Q: What does PBEsol on HSE06 geometries give for B on Al's site next to O on N's site in wurtzite AlN (P63mc) (charge 0, spin 1/2, about Cs symmetry, nucleus: Al with 4 N at 1.88 to 1.93 Å and 1 B at 2.46 Å, 2.46 Å from the atom with the most spin, mean of 2 alike) (remark: the isotropic part lacks core polarization)?
A: The isotropic component of the aluminum-27 hyperfine interaction is -1.74 MHz and the b(²⁷Al) = (A<sub>∥</sub> − A<sub>iso</sub>)/2 is 5.64 MHz.